Simulation summary

## Ca2Ru2Al (space group Immm)
r²SCAN results
mean atoms-in-molecules (AIM) charge on Ca: 1.31 e
mean atoms-in-molecules (AIM) charge on Ru: -1.87 e
mean atoms-in-molecules (AIM) charge on Al: 1.12 e

## La3Rh7Ir2 (space group R-3m)
r²SCAN results
reflectance at 450 nm: 58 %
reflectance at 550 nm: 62 %
reflectance at 633 nm: 65 %
reflectance at 650 nm: 66 %

## AcNpTiO6 (space group P312)
r²SCAN results
closest Ti–O contact distance: 1.98 angstrom
closest Np–O contact distance: 2.13 angstrom
closest Ac–O contact distance: 2.55 angstrom

## C14H11NO4 (space group C2/c)
r2SCAN+rVV10 results
Vzz at the N nucleus: -7.37 ×10²¹ V/m²
ηQ(N): 0.65
magnitude of the N quadrupole coupling constant: 3.64 MHz
highest N NQR frequency: 3.32 MHz